{"formula": "CaCu2Zn3", "sg": "P6/mmm", "case": "wavelength: 555, thickness: 10", "xc": "PBEsol", "smallest principal plasma frequency ħω_p [eV]": 6.06, "ω_p,mid/ω_p,max (principal values)": 0.76, "reflectance R at λ = 555 nm [%]": 75, "plasmonic quality factor −ε_1/ε_2 at 555 nm": 1.77, "L* colour parameter": 88, "CIELAB a*": -4}
{"formula": "CaYS2", "sg": "R-3m", "xc": "r2SCAN+rVV10", "smallest principal plasma frequency ħω_p [eV]": 3.96, "solar absorption efficiency of a flat surface [%]": 45, "plasmonic quality factor −ε_1/ε_2 at 633 nm": 1.23, "reflectance R at λ = 633 nm [%]": 59}
{"formula": "SrCa2Pd", "sg": "Cmcm", "case": "wavelength: 532, thickness: 10", "xc": "PBEsol", "smallest principal plasma frequency ħω_p [eV]": 2.14, "ω_p,mid/ω_p,max (principal values)": 0.92, "reflectance R at λ = 532 nm [%]": 61, "plasmonic quality factor −ε_1/ε_2 at 532 nm": 1.02, "L* colour parameter": 83, "CIELAB a*": -4}
{"formula": "AcAu2", "sg": "P6/mmm", "case": "wavelength: 633, thickness: 10", "xc": "PBE", "smallest principal plasma frequency ħω_p [eV]": 4.23, "transparency bandwidth above the lowest plasmon energy [eV]": 0.00, "reflectance R at λ = 633 nm [%]": 76, "plasmonic quality factor −ε_1/ε_2 at 633 nm": 1.53, "L* colour parameter": 87, "CIELAB a*": -8}
{"formula": "MgCuGe", "sg": "P4/nmm", "xc": "r2SCAN", "smallest principal plasma frequency ħω_p [eV]": 4.82, "solar absorption efficiency of a flat surface [%]": 40, "plasmonic quality factor −ε_1/ε_2 at 250 nm": 0.80, "reflectance R at λ = 250 nm [%]": 59, "visible light transmittance of a film 10 nm thick [%]": 55, "difference in reflectivity between polarization directions at a wavelength of 250 nm [points]": 4}
{"formula": "Zr3P2Te", "sg": "R-3m", "case": "wavelength: 633, thickness: 10", "xc": "PBEsol", "smallest principal plasma frequency ħω_p [eV]": 2.97, "ω_p,mid/ω_p,max (principal values)": 1, "reflectance R at λ = 633 nm [%]": 58, "plasmonic quality factor −ε_1/ε_2 at 633 nm": 0.36, "L* colour parameter": 75, "CIELAB a*": 5}
{"formula": "Y7Ru2Rh4Cl2", "sg": "I4/mmm", "case": "wavelength: 633, thickness: 10", "xc": "r2SCAN+rVV10", "smallest principal plasma frequency ħω_p [eV]": 0.26, "reflectance R at λ = 633 nm [%]": 43, "plasmonic quality factor −ε_1/ε_2 at 633 nm": 0.10, "L* colour parameter": 69, "CIELAB a*": 1, "CIELAB yellow-blue coordinate b*": 7}
{"formula": "B2 zirconium cobalt", "sg": "Pm-3m", "xc": "r2SCAN", "smallest principal plasma frequency ħω_p [eV]": 5.12, "solar absorption efficiency of a flat surface [%]": 49, "plasmonic quality factor −ε_1/ε_2 at 633 nm": 0.00, "reflectance R at λ = 633 nm [%]": 45, "visible light transmittance of a 10 nm thick film [%]": 26}
{"formula": "MgHfRh2", "sg": "Fm-3m", "case": "wavelength: 633, thickness: 10", "xc": "PBEsol", "smallest principal plasma frequency ħω_p [eV]": 3.42, "ω_p,mid/ω_p,max (principal values)": 1, "reflectance R at λ = 633 nm [%]": 51, "plasmonic quality factor −ε_1/ε_2 at 633 nm": 0.51, "L* colour parameter": 67, "CIELAB a*": 4}
{"formula": "Ta2AlC MAX phase", "sg": "P63/mmc", "case": "wavelength: 633, thickness: 10", "xc": "r2SCAN+rVV10", "smallest principal plasma frequency ħω_p [eV]": 2.48, "reflectance R at λ = 633 nm [%]": 48, "plasmonic quality factor −ε_1/ε_2 at 633 nm": 0.00, "L* colour parameter": 73, "CIELAB a*": 3, "CIELAB yellow-blue coordinate b*": 4}
{"formula": "PdTe3Se2", "sg": "P-3m1", "case": "wavelength: 633, thickness: 10", "xc": "r2SCAN", "smallest principal plasma frequency ħω_p [eV]": 1.82, "ω_p,mid/ω_p,max (principal values)": 1, "reflectance R at λ = 633 nm [%]": 78, "plasmonic quality factor −ε_1/ε_2 at 633 nm": 0.89, "L* colour parameter": 90, "CIELAB a*": 0.00}
{"formula": "MgPdPb", "sg": "F-43m", "xc": "r2SCAN", "smallest principal plasma frequency ħω_p [eV]": 7.05, "solar absorption efficiency of a flat surface [%]": 26, "plasmonic quality factor −ε_1/ε_2 at 633 nm": 2.98, "reflectance R at λ = 633 nm [%]": 84, "visible light transmittance of a film 10 nm thick [%]": 65, "difference in reflectivity between polarization directions at a wavelength of 633 nm [points]": 0}
{"formula": "Li2PtP", "sg": "R3m", "case": "wavelength: 633, thickness: 10", "xc": "r2SCAN", "smallest principal plasma frequency ħω_p [eV]": 1.37, "reflectance R at λ = 633 nm [%]": 56, "plasmonic quality factor −ε_1/ε_2 at 633 nm": 0.79, "L* colour parameter": 75, "CIELAB a*": 3, "CIELAB yellow-blue coordinate b*": 13}
{"formula": "Cr3GeC", "sg": "Cmcm", "case": "wavelength: 633, thickness: 10", "xc": "PBEsol", "smallest principal plasma frequency ħω_p [eV]": 2.54, "ω_p,mid/ω_p,max (principal values)": 0.96, "reflectance R at λ = 633 nm [%]": 59, "plasmonic quality factor −ε_1/ε_2 at 633 nm": 0.05, "L* colour parameter": 79, "CIELAB a*": 1}
{"formula": "Na8PdBi7Sb2", "sg": "Pm", "case": "wavelength: 633, thickness: 10", "xc": "r2SCAN", "smallest principal plasma frequency ħω_p [eV]": 0.69, "ω_p,mid/ω_p,max (principal values)": 0.87, "transparency bandwidth above the lowest plasmon energy [eV]": 0.00, "reflectance R at λ = 633 nm [%]": 66, "plasmonic quality factor −ε_1/ε_2 at 633 nm": 2.25, "L* colour parameter": 84}
{"formula": "V2S5 (divanadium pentasulfide)", "sg": "C2/m", "case": "wavelength: 633, thickness: 200", "xc": "PBEsol", "smallest principal plasma frequency ħω_p [eV]": 1.24, "ω_p,mid/ω_p,max (principal values)": 0.66, "reflectance R at λ = 633 nm [%]": 40, "plasmonic quality factor −ε_1/ε_2 at 633 nm": 0.00, "L* colour parameter": 69, "CIELAB a*": 0.00}
{"formula": "4Hb-tantalum(IV) sulfide", "case": "wavelength: 633, thickness: 10", "xc": "r2SCAN+rVV10", "smallest principal plasma frequency ħω_p [eV]": 0.96, "ω_p,mid/ω_p,max (principal values)": 1, "reflectance R at λ = 633 nm [%]": 29, "plasmonic quality factor −ε_1/ε_2 at 633 nm": 0.00, "L* colour parameter": 55, "CIELAB a*": 4}
{"formula": "CaTaN2", "sg": "R-3m", "xc": "r2SCAN", "smallest principal plasma frequency ħω_p [eV]": 3.94, "solar absorption efficiency of a flat surface [%]": 50, "plasmonic quality factor −ε_1/ε_2 at 633 nm": 0.00, "reflectance R at λ = 633 nm [%]": 24, "difference in reflectivity between polarization directions at a wavelength of 633 nm [points]": 14, "ω_p,mid/ω_p,max (principal values)": 1}
{"formula": "PbBiPo", "sg": "P4/nmm", "case": "wavelength: 250, thickness: 10", "xc": "r2SCAN", "smallest principal plasma frequency ħω_p [eV]": 4.73, "ω_p,mid/ω_p,max (principal values)": 0.60, "reflectance R at λ = 250 nm [%]": 47, "plasmonic quality factor −ε_1/ε_2 at 250 nm": 0.91, "L* colour parameter": 89, "CIELAB a*": 3}
{"formula": "AcGaO", "sg": "Cmcm", "xc": "r2SCAN+rVV10", "smallest principal plasma frequency ħω_p [eV]": 0.51, "solar absorption efficiency of a flat surface [%]": 55, "plasmonic quality factor −ε_1/ε_2 at 1064 nm": 1.85, "reflectance R at λ = 1064 nm [%]": 67, "visible light transmittance of a film 10 nm thick [%]": 49, "difference in reflectivity between polarization directions at a wavelength of 1064 nm [points]": 67}
{"formula": "Rh5Zn2In33Ga4", "sg": "P4", "case": "wavelength: 633, thickness: 10", "xc": "r2SCAN", "smallest principal plasma frequency ħω_p [eV]": 2.15, "ω_p,mid/ω_p,max (principal values)": 1, "reflectance R at λ = 633 nm [%]": 73, "plasmonic quality factor −ε_1/ε_2 at 633 nm": 0.70, "L* colour parameter": 88, "CIELAB a*": 1}
{"formula": "Pt4Ge", "sg": "Cmmm", "case": "wavelength: 800, thickness: 10", "xc": "PBEsol", "smallest principal plasma frequency ħω_p [eV]": 6.13, "ω_p,mid/ω_p,max (principal values)": 0.95, "reflectance R at λ = 800 nm [%]": 67, "plasmonic quality factor −ε_1/ε_2 at 800 nm": 0.53, "L* colour parameter": 79, "CIELAB a*": 4}
{"formula": "CsIr2Bi2", "sg": "I4/mmm", "case": "wavelength: 633, thickness: 10", "xc": "r2SCAN", "smallest principal plasma frequency ħω_p [eV]": 1.97, "ω_p,mid/ω_p,max (principal values)": 1, "transparency bandwidth above the lowest plasmon energy [eV]": 0.00, "reflectance R at λ = 633 nm [%]": 38, "plasmonic quality factor −ε_1/ε_2 at 633 nm": 0.00, "L* colour parameter": 70}
{"formula": "YZrSe2", "sg": "R-3m", "xc": "r2SCAN", "smallest principal plasma frequency ħω_p [eV]": 3.58, "solar absorption efficiency of a flat surface [%]": 28, "plasmonic quality factor −ε_1/ε_2 at 633 nm": 1.83, "reflectance R at λ = 633 nm [%]": 77, "visible light transmittance of a film 10 nm thick [%]": 57, "difference in reflectivity between polarization directions at a wavelength of 633 nm [points]": 2}
{"formula": "MgZrSi", "sg": "Pnma", "case": "wavelength: 633, thickness: 10", "xc": "PBEsol", "smallest principal plasma frequency ħω_p [eV]": 2.30, "reflectance R at λ = 633 nm [%]": 51, "plasmonic quality factor −ε_1/ε_2 at 633 nm": 0.00, "L* colour parameter": 76, "CIELAB a*": 0.00, "CIELAB yellow-blue coordinate b*": 0.00}
{"formula": "ScAl2B6", "sg": "P6/mmm", "case": "wavelength: 555, thickness: 10", "xc": "PBEsol", "smallest principal plasma frequency ħω_p [eV]": 5.55, "ω_p,mid/ω_p,max (principal values)": 0.90, "reflectance R at λ = 555 nm [%]": 31, "plasmonic quality factor −ε_1/ε_2 at 555 nm": 0.00, "L* colour parameter": 64, "CIELAB a*": 10}
{"formula": "LuHCl", "sg": "P4/nmm", "xc": "r2SCAN+rVV10", "smallest principal plasma frequency ħω_p [eV]": 1.24, "solar absorption efficiency of a flat surface [%]": 63, "plasmonic quality factor −ε_1/ε_2 at 633 nm": 0.00, "reflectance R at λ = 633 nm [%]": 30, "visible light transmittance of a film 10 nm thick [%]": 48, "difference in reflectivity between polarization directions at a wavelength of 633 nm [points]": 3}
{"formula": "NaBa2Cu3As3", "sg": "P-62m", "case": "wavelength: 1550, thickness: 10", "xc": "r2SCAN", "smallest principal plasma frequency ħω_p [eV]": 0.38, "transparency bandwidth above the lowest plasmon energy [eV]": 0.15, "reflectance R at λ = 1550 nm [%]": 56, "plasmonic quality factor −ε_1/ε_2 at 1550 nm": 0.44, "L* colour parameter": 71, "CIELAB a*": -13}
{"formula": "fluorite-type PtGa2", "case": "wavelength: 633, thickness: 10", "xc": "PBEsol", "smallest principal plasma frequency ħω_p [eV]": 8.26, "ω_p,mid/ω_p,max (principal values)": 1, "reflectance R at λ = 633 nm [%]": 80, "plasmonic quality factor −ε_1/ε_2 at 633 nm": 2.01, "L* colour parameter": 85, "CIELAB a*": 3}
{"formula": "Ca2Pd", "sg": "P-62m", "case": "wavelength: 633, thickness: 10", "xc": "PBEsol", "smallest principal plasma frequency ħω_p [eV]": 2.55, "reflectance R at λ = 633 nm [%]": 65, "plasmonic quality factor −ε_1/ε_2 at 633 nm": 0.77, "L* colour parameter": 80, "CIELAB a*": 1, "CIELAB yellow-blue coordinate b*": 14}
{"formula": "K2MgPd2", "sg": "P4/nmm", "case": "wavelength: 633, thickness: 10", "xc": "PBEsol", "smallest principal plasma frequency ħω_p [eV]": 2.67, "ω_p,mid/ω_p,max (principal values)": 1, "reflectance R at λ = 633 nm [%]": 51, "plasmonic quality factor −ε_1/ε_2 at 633 nm": 0.59, "L* colour parameter": 73, "CIELAB a*": 6}
{"formula": "SrNi2Ge2", "sg": "I4/mmm", "case": "wavelength: 532, thickness: 10", "xc": "PBEsol", "smallest principal plasma frequency ħω_p [eV]": 4.97, "reflectance R at λ = 532 nm [%]": 41, "plasmonic quality factor −ε_1/ε_2 at 532 nm": 0.00, "L* colour parameter": 71, "CIELAB a*": 2, "CIELAB yellow-blue coordinate b*": -5}